Relaxed structures from a DFT study of Ge on Ga's site next to Li on Ga's site in GaN (P63mc)

They can include metastable forms and reference structures, such as a clean host or a free molecule. Learned potentials proposed many of the starting structures, and made any amorphous part.

A periodic cell (Ga148GeLiN150, charge +1, net moment 2 μB), relaxed in HSEsol:
300
Lattice="15.8109 0 0 -7.9054 13.6926 0 0 0 15.4283" pbc="T T T"
Ga 3.165 1.836 0.005
Ga -1.598 4.572 0.001
Ga 1.602 4.572 0.006
Ga 4.75 4.562 -0.001
Ga 11.059 4.575 -0.001
Ga 0 7.307 0
Ga 3.163 7.289 -0.001
Ga 6.331 7.29 -0.001
Ga 1.581 10.04 0
Ga 4.757 9.982 0.014
Ga -3.164 12.781 0.001
Ga -0.009 12.787 0.001
Ga 3.127 12.82 0.021
N 0.004 1.836 1.866
N 3.16 1.827 1.937
N 6.323 1.825 1.936
N 9.487 1.827 1.937
N 12.642 1.839 1.937
N -1.581 4.565 1.936
N 1.586 4.566 1.938
N 4.743 4.562 1.937
N 7.904 4.562 1.937
N 11.064 4.568 1.938
N -3.161 7.303 1.936
N 0.002 7.304 1.938
N 3.162 7.297 1.936
N 6.324 7.298 1.938
N 9.487 7.296 1.938
N -4.743 10.042 1.936
N -1.58 10.043 1.937
N 1.583 10.042 1.938
N 4.744 10.027 1.941
N 7.91 10.025 1.94
N -6.319 12.783 1.937
N -3.159 12.782 1.938
N -0.002 12.782 1.937
N 3.154 12.787 1.944
N 6.325 12.775 2.141
Ga 1.596 0.905 2.567
Ga 4.747 0.912 2.573
Ga 7.904 0.915 2.572
Ga 11.063 0.923 2.58
Ga 14.216 0.962 2.565
Ga 0.003 3.679 2.568
Ga 3.168 3.653 2.577
Ga 6.326 3.65 2.572
Ga 9.484 3.654 2.572
Ga 12.64 3.667 2.575
Ga -1.582 6.398 2.572
Ga 1.581 6.395 2.575
Ga 4.746 6.386 2.573
Ga 7.907 6.386 2.572
Ga 11.068 6.392 2.572
Ga -3.162 9.13 2.569
Ga -0.002 9.13 2.572
Ga 3.155 9.117 2.575
Ga 6.333 9.118 2.578
Ga 9.494 9.117 2.57
Ga 4.693 11.832 2.578
Ga 7.953 11.829 2.574
Ga -4.733 11.864 2.57
Ga -1.582 11.867 2.572
Ga 1.568 11.865 2.576
N 1.574 0.917 4.497
N 4.741 0.913 4.509
N 7.905 0.913 4.509
N 11.069 0.914 4.513
N 14.235 0.921 4.498
N 0 3.646 4.497
N 3.161 3.651 4.511
N 6.324 3.65 4.51
N 9.487 3.651 4.51
N 12.649 3.654 4.51
N -1.58 6.39 4.508
N 1.58 6.389 4.51
N 4.742 6.388 4.51
N 7.906 6.388 4.51
N 11.069 6.39 4.51
N -3.162 9.129 4.508
N 0 9.129 4.509
N 3.162 9.127 4.511
N 6.325 9.126 4.514
N 9.489 9.127 4.51
N -4.743 11.868 4.508
N -1.581 11.867 4.51
N 1.581 11.868 4.511
N 4.74 11.865 4.513
N 7.91 11.863 4.513
Ga 3.163 1.827 5.142
Ga 6.324 1.826 5.144
Ga 9.483 1.828 5.145
Ga 12.644 1.832 5.145
Ga -1.582 4.567 5.142
Ga 1.583 4.565 5.143
Ga 4.745 4.563 5.145
Ga 7.905 4.564 5.144
Ga 11.065 4.567 5.145
Ga -3.162 7.304 5.143
Ga -0.001 7.304 5.144
Ga 3.162 7.3 5.145
Ga 6.325 7.297 5.144
Ga 9.487 7.301 5.144
Ga -4.742 10.041 5.143
Ga -1.582 10.041 5.143
Ga 1.58 10.04 5.144
Ga 4.744 10.032 5.148
Ga 7.909 10.032 5.147
Ga -6.319 12.781 5.143
Ga -3.162 12.78 5.144
Ga -0.003 12.781 5.145
Ga 3.155 12.784 5.149
Ga 6.327 12.779 5.138
Ga 0.005 1.83 5.15
N -0.001 1.826 7.082
N 3.159 1.825 7.08
N 6.323 1.825 7.082
N 9.486 1.826 7.082
N 12.651 1.826 7.08
N -1.58 4.564 7.079
N 1.579 4.563 7.08
N 4.742 4.563 7.083
N 7.905 4.563 7.081
N 11.068 4.564 7.083
N -3.162 7.303 7.081
N 0 7.303 7.082
N 3.162 7.301 7.082
N 6.324 7.301 7.081
N 9.486 7.303 7.081
N -4.744 10.042 7.081
N -1.582 10.042 7.081
N 1.581 10.041 7.081
N 4.743 10.042 7.084
N 7.906 10.043 7.082
N -6.326 12.782 7.079
N -3.164 12.78 7.082
N -0.001 12.78 7.082
N 3.163 12.78 7.084
N 6.324 12.782 7.074
Ga 1.582 0.912 7.716
Ga 4.742 0.912 7.714
Ga 7.904 0.913 7.714
Ga 11.067 0.916 7.713
Ga 14.228 0.912 7.716
Ga -0.001 3.654 7.716
Ga 3.161 3.65 7.714
Ga 6.324 3.651 7.714
Ga 9.486 3.652 7.714
Ga 12.649 3.654 7.715
Ga -1.582 6.391 7.714
Ga 1.58 6.39 7.714
Ga 4.743 6.389 7.714
Ga 7.906 6.389 7.714
Ga 11.067 6.391 7.714
Ga -3.163 9.129 7.714
Ga -0.002 9.129 7.714
Ga 3.16 9.127 7.712
Ga 6.326 9.125 7.712
Ga 9.488 9.128 7.715
Ga -4.744 11.866 7.715
Ga -1.583 11.867 7.714
Ga 1.578 11.866 7.713
Ga 4.745 11.868 7.715
Ga 7.905 11.867 7.715
N 6.326 9.126 9.649
N 1.579 0.912 9.655
N 4.74 0.913 9.655
N 7.905 0.913 9.653
N 11.068 0.916 9.651
N 14.228 0.912 9.654
N 3.16 3.65 9.655
N -0.001 3.652 9.655
N 6.324 3.65 9.653
N 9.486 3.652 9.653
N 12.65 3.652 9.655
N -1.582 6.39 9.654
N 1.58 6.388 9.654
N 4.743 6.389 9.653
N 7.906 6.389 9.652
N 11.067 6.391 9.652
N -3.164 9.13 9.653
N -0.001 9.129 9.653
N 3.16 9.127 9.651
N 9.485 9.13 9.652
N -4.748 11.868 9.655
N -1.584 11.868 9.653
N 1.579 11.867 9.651
N 4.745 11.868 9.657
N 7.902 11.869 9.655
Ga -0.002 1.826 10.277
Ga 3.161 1.825 10.285
Ga 6.323 1.826 10.284
Ga 9.485 1.828 10.283
Ga 12.648 1.827 10.287
Ga -1.583 4.566 10.286
Ga 1.581 4.565 10.284
Ga 4.744 4.563 10.283
Ga 7.905 4.564 10.283
Ga 11.066 4.566 10.283
Ga -3.164 7.304 10.284
Ga -0.001 7.304 10.283
Ga 3.162 7.301 10.282
Ga 6.325 7.3 10.283
Ga 9.485 7.304 10.284
Ga -4.746 10.041 10.286
Ga -1.583 10.042 10.284
Ga 1.58 10.041 10.282
Ga 4.744 10.035 10.272
Ga 7.905 10.041 10.286
Ga -6.328 12.778 10.29
Ga -3.165 12.779 10.284
Ga -0.003 12.78 10.283
Ga 3.158 12.783 10.272
Ga 6.327 12.782 10.292
N 0 1.828 12.218
N 3.156 1.824 12.232
N 6.321 1.824 12.225
N 9.486 1.826 12.225
N 12.65 1.827 12.229
N -1.578 4.564 12.232
N 1.578 4.563 12.23
N 4.742 4.562 12.223
N 7.904 4.563 12.222
N 11.067 4.566 12.222
N -3.162 7.304 12.224
N 0 7.304 12.224
N 3.162 7.3 12.223
N 6.324 7.299 12.222
N 9.485 7.303 12.222
N -4.747 10.044 12.226
N -1.582 10.042 12.224
N 1.582 10.042 12.224
N 4.744 10.032 12.213
N 7.902 10.04 12.221
N -6.332 12.784 12.233
N -3.166 12.78 12.224
N -0.002 12.78 12.224
N 3.156 12.785 12.215
N 6.324 12.789 12.244
Ga 1.572 0.914 12.838
Ga 11.067 0.917 12.85
Ga 0 3.649 12.838
Ga 3.162 9.126 12.847
Ga 1.579 11.868 12.847
Ga 4.741 11.862 12.799
Ga 4.742 0.91 12.853
Ga 7.904 0.914 12.853
Ga 14.232 0.926 12.872
Ga 3.165 3.652 12.853
Ga 6.325 3.651 12.853
Ga 9.486 3.654 12.852
Ga 12.643 3.656 12.856
Ga -1.582 6.395 12.852
Ga 1.579 6.393 12.851
Ga 4.745 6.388 12.853
Ga 7.907 6.388 12.853
Ga 11.066 6.393 12.854
Ga -3.165 9.131 12.854
Ga -0.002 9.131 12.853
Ga 6.329 9.123 12.851
Ga 9.483 9.128 12.859
Ga -4.748 11.868 12.858
Ga -1.584 11.867 12.852
Ga 7.902 11.857 12.896
N 4.573 11.763 14.732
N 1.52 0.95 14.817
N 4.728 0.914 14.795
N 7.906 0.915 14.795
N 11.081 0.926 14.795
N 14.273 1.033 14.804
N 0.014 3.612 14.817
N 6.324 3.648 14.793
N 3.163 3.651 14.795
N 9.486 3.654 14.793
N 12.639 3.673 14.795
N -1.573 6.386 14.794
N 1.575 6.384 14.793
N 4.743 6.385 14.794
N 7.908 6.383 14.793
N 11.07 6.393 14.793
N -3.161 9.132 14.795
N 0.002 9.131 14.794
N 3.156 9.118 14.791
N 6.33 9.112 14.794
N 9.493 9.114 14.796
N 7.933 11.825 14.799
N -4.745 11.883 14.798
N -1.581 11.869 14.793
N 1.581 11.868 14.792
Li 6.383 12.85 15.291
Ge -0.021 1.832 15.409
Ga 6.321 1.826 15.426
Ga 9.485 1.836 15.426
Ga 12.657 1.851 15.426
Ga 7.905 4.562 15.426
Ga -3.163 7.306 15.424
Ga 9.488 7.299 15.426
Ga -4.749 10.044 15.422
Ga -1.582 10.043 15.427
Ga 7.911 10.047 15.421
Ga -6.362 12.753 15.426

A periodic cell (Ga148GeLiN150, net moment 1 μB), relaxed in HSEsol:
300
Lattice="15.8109 0 0 -7.9054 13.6926 0 0 0 15.4283" pbc="T T T"
Ge -0.001 1.813 0.027
Ga 3.169 1.841 0.009
Ga 6.322 1.826 0
Ga 9.487 1.826 0
Ga 12.639 1.841 0.009
Ga 4.742 4.564 0.008
Ga 7.904 4.563 0.001
Ga 11.066 4.564 0.007
Ga -3.156 7.296 0.007
Ga -0.001 7.297 0.008
Ga 3.153 7.296 0.007
Ga 6.32 7.301 0.002
Ga 9.488 7.301 0.002
Ga -4.743 10.04 0
Ga -1.581 10.039 0.002
Ga 1.578 10.039 0.002
Ga 4.74 10.04 0
Ga 7.904 10.035 0.002
Ga -6.33 12.767 0.012
Ga -3.162 12.778 0.003
Ga -0.001 12.778 0
Ga 3.159 12.778 0.003
Ga 6.327 12.767 0.012
Ga -1.598 4.563 0.057
Ga 1.595 4.563 0.057
N -0.001 1.725 1.844
N 3.166 1.823 1.937
N 6.324 1.823 1.938
N 9.484 1.823 1.938
N 12.642 1.823 1.937
N -1.645 4.595 1.94
N 1.642 4.595 1.94
N 4.761 4.561 1.941
N 7.904 4.563 1.938
N 11.047 4.561 1.941
N -3.168 7.318 1.941
N -0.001 7.308 1.941
N 3.166 7.318 1.941
N 6.324 7.304 1.939
N 9.484 7.304 1.939
N -4.744 10.043 1.937
N -1.581 10.045 1.939
N 1.578 10.045 1.939
N 4.742 10.043 1.937
N 7.904 10.041 1.939
N -6.315 12.767 1.94
N -3.16 12.779 1.94
N -0.001 12.78 1.938
N 3.158 12.779 1.939
N 6.313 12.767 1.94
Li -0.001 3.652 2.366
Ga 1.576 0.918 2.548
Ga 14.232 0.918 2.548
Ga 4.742 0.914 2.57
Ga 7.904 0.911 2.57
Ga 11.066 0.914 2.57
Ga 3.145 3.667 2.562
Ga 6.327 3.651 2.57
Ga 9.481 3.651 2.57
Ga 12.663 3.667 2.562
Ga -1.58 6.366 2.558
Ga 1.577 6.366 2.558
Ga 4.736 6.388 2.565
Ga 7.904 6.389 2.568
Ga 11.072 6.387 2.565
Ga -3.162 9.13 2.569
Ga -0.001 9.123 2.57
Ga 3.16 9.13 2.569
Ga 6.321 9.128 2.569
Ga 9.487 9.128 2.569
Ga -4.738 11.863 2.572
Ga -1.58 11.866 2.571
Ga 1.577 11.866 2.571
Ga 4.736 11.863 2.572
Ga 7.904 11.867 2.569
N 1.58 0.911 4.492
N 4.742 0.913 4.51
N 7.904 0.912 4.51
N 11.067 0.913 4.51
N 14.228 0.911 4.492
N 6.328 3.649 4.511
N 9.48 3.649 4.511
N 3.175 3.65 4.511
N 12.633 3.65 4.511
N -1.587 6.406 4.511
N 1.584 6.406 4.511
N 4.743 6.391 4.509
N 7.904 6.39 4.51
N 11.065 6.391 4.509
N -3.165 9.136 4.511
N -0.001 9.133 4.512
N 3.162 9.136 4.511
N 6.323 9.131 4.51
N 9.485 9.131 4.51
N -4.742 11.868 4.511
N -1.582 11.869 4.511
N 1.579 11.869 4.511
N 4.739 11.868 4.511
N 7.904 11.868 4.508
N -0.001 3.657 4.747
Ga -0.001 1.773 5.145
Ga 3.161 1.829 5.135
Ga 6.324 1.826 5.142
Ga 9.484 1.826 5.142
Ga 12.647 1.829 5.135
Ga -1.635 4.599 5.137
Ga 1.633 4.599 5.137
Ga 4.752 4.566 5.139
Ga 7.904 4.565 5.142
Ga 11.056 4.566 5.139
Ga -3.168 7.312 5.138
Ga -0.001 7.306 5.139
Ga 3.165 7.312 5.138
Ga 6.323 7.304 5.139
Ga 9.485 7.304 5.139
Ga -4.745 10.043 5.142
Ga -1.582 10.043 5.141
Ga 1.579 10.043 5.141
Ga 4.742 10.043 5.142
Ga 7.904 10.041 5.14
Ga -6.322 12.777 5.134
Ga -3.162 12.781 5.142
Ga -0.001 12.781 5.142
Ga 3.159 12.781 5.142
Ga 6.32 12.777 5.134
N -0.001 1.82 7.086
N 3.16 1.825 7.078
N 6.323 1.826 7.082
N 9.485 1.826 7.082
N 12.648 1.825 7.078
N -1.589 4.569 7.085
N 1.587 4.569 7.085
N 4.744 4.565 7.082
N 7.904 4.566 7.082
N 11.064 4.565 7.082
N -3.166 7.306 7.081
N -0.001 7.305 7.083
N 3.163 7.306 7.081
N 6.324 7.304 7.08
N 9.484 7.304 7.08
N -4.746 10.043 7.083
N -1.583 10.043 7.082
N 1.58 10.043 7.082
N 4.743 10.043 7.083
N 7.904 10.043 7.081
N -6.325 12.781 7.077
N -3.164 12.78 7.082
N -0.001 12.781 7.082
N 3.161 12.78 7.082
N 6.323 12.781 7.077
Ga 1.586 0.91 7.714
Ga 4.743 0.913 7.712
Ga 7.904 0.913 7.713
Ga 11.065 0.913 7.712
Ga 14.222 0.91 7.714
Ga -0.001 3.657 7.703
Ga 3.167 3.65 7.713
Ga 6.324 3.652 7.713
Ga 9.484 3.652 7.713
Ga 12.641 3.65 7.713
Ga -1.584 6.398 7.714
Ga 1.581 6.398 7.714
Ga 4.743 6.392 7.712
Ga 7.904 6.391 7.712
Ga 11.065 6.392 7.712
Ga -3.164 9.13 7.713
Ga -0.001 9.131 7.712
Ga 3.161 9.13 7.713
Ga 6.323 9.129 7.713
Ga 9.485 9.129 7.713
Ga -4.744 11.867 7.712
Ga -1.582 11.867 7.713
Ga 1.579 11.867 7.713
Ga 4.742 11.867 7.712
Ga 7.904 11.868 7.71
N -0.001 3.652 9.645
N 1.581 0.912 9.654
N 4.741 0.913 9.653
N 7.904 0.913 9.653
N 11.067 0.913 9.653
N 14.227 0.912 9.654
N 3.16 3.651 9.654
N 6.323 3.651 9.653
N 9.485 3.651 9.653
N 12.648 3.651 9.654
N -1.583 6.389 9.654
N 1.58 6.389 9.654
N 4.742 6.39 9.652
N 7.904 6.39 9.653
N 11.066 6.39 9.652
N -3.164 9.129 9.653
N -0.001 9.129 9.652
N 3.161 9.129 9.653
N 6.323 9.129 9.653
N 9.485 9.129 9.653
N -4.746 11.868 9.653
N -1.582 11.867 9.653
N 1.58 11.867 9.653
N 4.743 11.868 9.653
N 7.904 11.868 9.653
Ga -0.001 1.829 10.272
Ga 3.163 1.827 10.284
Ga 6.324 1.826 10.284
Ga 9.485 1.826 10.284
Ga 12.645 1.827 10.284
Ga -1.581 4.564 10.285
Ga 1.578 4.564 10.285
Ga 4.743 4.566 10.284
Ga 7.904 4.565 10.285
Ga 11.065 4.566 10.284
Ga -3.164 7.303 10.286
Ga -0.001 7.304 10.285
Ga 3.161 7.303 10.286
Ga 6.323 7.302 10.285
Ga 9.485 7.302 10.285
Ga -4.744 10.04 10.285
Ga -1.582 10.041 10.285
Ga 1.579 10.041 10.285
Ga 4.742 10.04 10.285
Ga 7.904 10.04 10.284
Ga -6.325 12.778 10.284
Ga -3.163 12.78 10.283
Ga -0.001 12.78 10.285
Ga 3.16 12.78 10.283
Ga 6.323 12.778 10.284
N -0.001 1.826 12.215
N 3.158 1.824 12.227
N 6.322 1.825 12.224
N 9.486 1.825 12.224
N 12.65 1.824 12.227
N -1.576 4.559 12.227
N 1.574 4.559 12.227
N 4.74 4.564 12.222
N 7.904 4.564 12.224
N 11.068 4.564 12.222
N -3.162 7.3 12.224
N -0.001 7.301 12.222
N 3.159 7.3 12.224
N 6.322 7.302 12.224
N 9.486 7.302 12.224
N -4.744 10.041 12.224
N -1.582 10.04 12.224
N 1.579 10.04 12.224
N 4.742 10.041 12.224
N 7.904 10.042 12.224
N -6.326 12.782 12.228
N -3.163 12.779 12.223
N -0.001 12.779 12.224
N 3.161 12.779 12.223
N 6.324 12.782 12.228
Ga 1.576 0.916 12.836
Ga 14.232 0.916 12.836
Ga 4.743 0.911 12.855
Ga 7.904 0.912 12.856
Ga 11.065 0.911 12.855
Ga -0.001 3.645 12.857
Ga 3.161 3.654 12.859
Ga 6.322 3.652 12.857
Ga 9.486 3.652 12.857
Ga 12.648 3.654 12.859
Ga -1.58 6.388 12.86
Ga 1.577 6.388 12.86
Ga 4.74 6.389 12.859
Ga 7.904 6.389 12.858
Ga 11.068 6.389 12.859
Ga -3.162 9.126 12.857
Ga -0.001 9.126 12.858
Ga 3.159 9.126 12.857
Ga 6.322 9.127 12.857
Ga 9.486 9.127 12.857
Ga -4.742 11.866 12.855
Ga -1.582 11.865 12.856
Ga 1.579 11.865 12.856
Ga 4.739 11.866 12.855
Ga 7.904 11.864 12.856
N 1.53 0.94 14.802
N 4.73 0.911 14.794
N 7.904 0.911 14.794
N 11.078 0.911 14.794
N 14.278 0.94 14.802
N -0.001 3.577 14.821
N 3.161 3.648 14.789
N 6.322 3.649 14.794
N 9.486 3.649 14.794
N 12.647 3.648 14.789
N -1.574 6.376 14.791
N 1.571 6.376 14.791
N 4.739 6.388 14.796
N 7.904 6.39 14.796
N 11.069 6.388 14.796
N -3.163 9.127 14.794
N -0.001 9.126 14.795
N 3.16 9.127 14.794
N 6.322 9.129 14.795
N 9.486 9.129 14.795
N -4.75 11.876 14.794
N -1.584 11.867 14.795
N 1.581 11.867 14.795
N 4.747 11.876 14.794
N 7.904 11.868 14.795

A periodic cell (Ga148GeLiN150, charge -1), relaxed in HSEsol:
300
Lattice="15.8109 0 0 -7.9054 13.6926 0 0 0 15.4283" pbc="T T T"
Ge -0.001 1.823 0.03
Ga 3.166 1.844 0.009
Ga 6.321 1.827 0.002
Ga 9.489 1.827 0.002
Ga 12.643 1.844 0.009
Ga 4.737 4.563 0.01
Ga 7.905 4.562 0.003
Ga 11.073 4.563 0.01
Ga -3.151 7.294 0.009
Ga -0.001 7.294 0.007
Ga 3.15 7.294 0.009
Ga 6.32 7.3 0.004
Ga 9.49 7.3 0.004
Ga -4.742 10.042 0.003
Ga -1.58 10.038 0.003
Ga 1.579 10.038 0.003
Ga 4.74 10.042 0.003
Ga 7.905 10.038 0.004
Ga -6.33 12.775 0.016
Ga -3.162 12.78 0.006
Ga -0.001 12.779 0.002
Ga 3.161 12.78 0.006
Ga 6.329 12.775 0.016
Ga -1.592 4.563 0.053
Ga 1.591 4.563 0.053
N -0.001 1.722 1.834
N 3.166 1.824 1.935
N 6.325 1.823 1.939
N 9.485 1.823 1.939
N 12.644 1.824 1.935
N -1.652 4.602 1.915
N 1.651 4.602 1.915
N 4.762 4.56 1.941
N 7.905 4.563 1.94
N 11.048 4.56 1.941
N -3.167 7.32 1.94
N -0.001 7.309 1.937
N 3.166 7.32 1.94
N 6.324 7.304 1.94
N 9.486 7.304 1.94
N -4.743 10.045 1.939
N -1.58 10.046 1.94
N 1.579 10.046 1.94
N 4.742 10.045 1.939
N 7.905 10.043 1.94
N -6.314 12.77 1.942
N -3.16 12.78 1.941
N -0.001 12.78 1.939
N 3.158 12.78 1.941
N 6.313 12.77 1.942
Ga 1.568 0.93 2.558
Ga 4.738 0.917 2.573
Ga 7.905 0.913 2.572
Ga 11.072 0.917 2.573
Ga 14.241 0.93 2.558
Li -0.001 3.671 2.569
Ga 3.131 3.672 2.567
Ga 6.324 3.652 2.573
Ga 9.486 3.652 2.573
Ga 12.678 3.672 2.567
Ga -1.575 6.354 2.563
Ga 1.574 6.354 2.563
Ga 4.733 6.386 2.566
Ga 7.905 6.389 2.57
Ga 11.077 6.386 2.566
Ga -3.161 9.128 2.572
Ga -0.001 9.118 2.571
Ga 3.16 9.128 2.572
Ga 6.322 9.128 2.571
Ga 9.488 9.128 2.571
Ga -4.741 11.866 2.575
Ga -1.581 11.866 2.573
Ga 1.579 11.866 2.573
Ga 4.739 11.866 2.575
Ga 7.905 11.873 2.571
N 1.576 0.912 4.497
N 4.742 0.913 4.512
N 7.905 0.913 4.512
N 11.067 0.913 4.512
N 14.233 0.912 4.497
N 3.169 3.652 4.512
N 6.327 3.651 4.514
N 9.483 3.651 4.514
N 12.64 3.652 4.512
N -1.585 6.396 4.511
N 1.583 6.396 4.511
N 4.744 6.391 4.509
N 7.905 6.391 4.511
N 11.066 6.391 4.509
N -3.165 9.133 4.513
N -0.001 9.131 4.512
N 3.163 9.133 4.513
N 6.324 9.13 4.511
N 9.486 9.13 4.511
N -4.744 11.867 4.514
N -1.582 11.868 4.513
N 1.58 11.868 4.513
N 4.742 11.867 4.514
N 7.905 11.866 4.51
N -0.001 3.648 4.586
Ga 3.152 1.833 5.131
Ga 6.322 1.827 5.141
Ga 9.488 1.827 5.141
Ga 12.658 1.833 5.131
Ga -0.001 1.864 5.125
Ga -1.552 4.548 5.112
Ga 1.55 4.548 5.112
Ga 4.736 4.563 5.137
Ga 7.905 4.564 5.142
Ga 11.073 4.563 5.137
Ga -3.156 7.298 5.136
Ga -0.001 7.293 5.133
Ga 3.155 7.298 5.136
Ga 6.321 7.302 5.139
Ga 9.488 7.302 5.139
Ga -4.743 10.042 5.143
Ga -1.581 10.039 5.141
Ga 1.58 10.039 5.141
Ga 4.742 10.042 5.143
Ga 7.905 10.043 5.141
Ga -6.327 12.79 5.135
Ga -3.164 12.782 5.142
Ga -0.001 12.78 5.142
Ga 3.162 12.782 5.142
Ga 6.326 12.79 5.135
N -0.001 1.81 7.092
N 3.161 1.824 7.078
N 6.324 1.825 7.083
N 9.485 1.825 7.083
N 12.648 1.824 7.078
N -1.595 4.572 7.087
N 1.593 4.572 7.087
N 4.747 4.565 7.082
N 7.905 4.565 7.084
N 11.063 4.565 7.082
N -3.166 7.307 7.081
N -0.001 7.305 7.081
N 3.165 7.307 7.081
N 6.325 7.304 7.081
N 9.485 7.304 7.081
N -4.745 10.042 7.084
N -1.582 10.043 7.083
N 1.581 10.043 7.083
N 4.743 10.042 7.084
N 7.905 10.042 7.083
N -6.324 12.778 7.079
N -3.162 12.78 7.083
N -0.001 12.78 7.083
N 3.161 12.78 7.083
N 6.322 12.778 7.079
Ga 1.578 0.914 7.708
Ga 4.74 0.915 7.709
Ga 7.905 0.914 7.713
Ga 11.07 0.915 7.709
Ga 14.231 0.914 7.708
Ga -0.001 3.655 7.673
Ga 3.158 3.655 7.705
Ga 6.323 3.653 7.711
Ga 9.487 3.653 7.711
Ga 12.651 3.655 7.705
Ga -1.583 6.387 7.705
Ga 1.582 6.387 7.705
Ga 4.741 6.39 7.709
Ga 7.905 6.391 7.712
Ga 11.068 6.39 7.709
Ga -3.163 9.127 7.711
Ga -0.001 9.125 7.709
Ga 3.161 9.127 7.711
Ga 6.324 9.128 7.712
Ga 9.486 9.128 7.712
Ga -4.745 11.868 7.711
Ga -1.582 11.867 7.712
Ga 1.581 11.867 7.712
Ga 4.744 11.868 7.711
Ga 7.905 11.87 7.709
N -0.001 3.652 9.636
N 1.584 0.91 9.653
N 4.744 0.912 9.652
N 7.905 0.913 9.654
N 11.066 0.912 9.652
N 14.225 0.91 9.653
N 3.164 3.65 9.653
N 12.645 3.65 9.653
N 6.325 3.651 9.653
N 9.485 3.651 9.653
N -1.583 6.392 9.652
N 1.581 6.392 9.652
N 4.744 6.391 9.651
N 7.905 6.391 9.653
N 11.066 6.391 9.651
N -3.163 9.13 9.653
N -0.001 9.131 9.651
N 3.162 9.13 9.653
N 6.324 9.129 9.654
N 9.486 9.129 9.654
N -4.744 11.867 9.654
N -1.582 11.867 9.654
N 1.58 11.867 9.654
N 4.743 11.867 9.654
N 7.905 11.867 9.653
Ga -0.001 1.831 10.26
Ga 3.163 1.827 10.28
Ga 6.324 1.827 10.283
Ga 9.486 1.827 10.283
Ga 12.647 1.827 10.28
Ga -1.578 4.563 10.272
Ga 1.576 4.563 10.272
Ga 4.742 4.565 10.281
Ga 7.905 4.564 10.284
Ga 11.068 4.565 10.281
Ga -3.162 7.302 10.282
Ga -0.001 7.303 10.279
Ga 3.16 7.302 10.282
Ga 6.323 7.302 10.285
Ga 9.487 7.302 10.285
Ga -4.743 10.041 10.284
Ga -1.581 10.04 10.284
Ga 1.58 10.04 10.284
Ga 4.742 10.041 10.284
Ga 7.905 10.041 10.284
Ga -6.325 12.78 10.282
Ga -3.162 12.78 10.283
Ga -0.001 12.78 10.285
Ga 3.161 12.78 10.283
Ga 6.323 12.78 10.282
N -0.001 1.825 12.206
N 3.16 1.823 12.223
N 6.323 1.825 12.224
N 9.487 1.825 12.224
N 12.65 1.823 12.223
N -1.577 4.56 12.218
N 1.575 4.56 12.218
N 4.743 4.565 12.22
N 7.905 4.564 12.224
N 11.067 4.565 12.22
N -3.163 7.302 12.221
N -0.001 7.304 12.216
N 3.162 7.302 12.221
N 6.323 7.303 12.225
N 9.486 7.303 12.225
N -4.744 10.042 12.225
N -1.582 10.041 12.223
N 1.58 10.041 12.223
N 4.742 10.042 12.225
N 7.905 10.042 12.225
N -6.326 12.782 12.228
N -3.163 12.78 12.223
N -0.001 12.78 12.225
N 3.161 12.78 12.223
N 6.324 12.782 12.228
Ga 1.575 0.919 12.834
Ga 14.234 0.919 12.834
Ga -0.001 3.645 12.847
Ga 4.742 0.913 12.855
Ga 7.905 0.913 12.857
Ga 11.068 0.913 12.855
Ga 3.16 3.655 12.853
Ga 6.322 3.653 12.858
Ga 9.488 3.653 12.858
Ga 12.65 3.655 12.853
Ga -1.578 6.387 12.853
Ga 1.577 6.387 12.853
Ga 4.74 6.389 12.859
Ga 7.905 6.39 12.859
Ga 11.07 6.389 12.859
Ga -3.161 9.125 12.858
Ga -0.001 9.125 12.857
Ga 3.16 9.125 12.858
Ga 6.323 9.127 12.858
Ga 9.487 9.127 12.858
Ga -4.742 11.867 12.856
Ga -1.581 11.865 12.857
Ga 1.58 11.865 12.857
Ga 4.741 11.867 12.856
Ga 7.905 11.866 12.858
N 1.531 0.943 14.796
N 4.731 0.912 14.794
N 7.905 0.912 14.796
N 11.079 0.912 14.794
N 14.279 0.943 14.796
N -0.001 3.579 14.804
N 3.163 3.648 14.78
N 12.647 3.648 14.78
N 6.323 3.65 14.794
N 9.487 3.65 14.794
N -1.573 6.38 14.781
N 1.571 6.38 14.781
N 4.739 6.389 14.796
N 7.905 6.39 14.797
N 11.07 6.389 14.796
N -3.162 9.128 14.795
N -0.001 9.128 14.794
N 3.161 9.128 14.795
N 6.323 9.13 14.796
N 9.487 9.13 14.796
N -4.75 11.878 14.795
N -1.583 11.868 14.796
N 1.582 11.868 14.796
N 4.749 11.878 14.795
N 7.905 11.87 14.796
